Computed values

Zn2Ag3CuY (Fmm2, orthorhombic) was studied in r2SCAN, where its energy of formation equals -0.18 eV per atom.